First-principles data

cadmium telluride (F4̄3m), [110] tensile deformation with full transverse and shear relaxation; r2SCAN meta-GGA; d_min(Cd–Te) at peak stress (neighbor pairs of the unstrained lattice): 2.82 Å; maximum Cd–Te bond length at peak stress (bonds as defined in the unstrained crystal): 3.05 Å